crystal & symmetry & functional & result \\
\hline
TaCo₄Au & F4̄3m & EAM (force field) & polycrystalline longitudinal elastic wave velocity v_l 4.579 km/s; shear sound speed (polycrystalline) 2.214 km/s; θ_D^el 314.1 K \\
RuRh₂Al₃ & P3̄m1 & PBEsol & calculated bandgap 0.00 eV \\